Computed values

At the revTPSS level, O at the N position (ON) (site 1 of 2) in Ta₄CN₃ in P6̄m2 (sublattice concentration 1/12) shows an average DOS within approximately ±0.4 eV of the Fermi level of 0.293 states/eV per atom. At the GGA-PBEsol level, InLi₂SbSe₄ in I4̄m2 shows an atomic volume of 21.7 Å^3/atom. According to r²SCAN, NiCoFe₁₀ in P1̄ has a magnetization M of 2.47 Bohr magnetons per atom. According to HSE, CdBaSbBr in C2/m has a calculated band gap of 0.71 eV.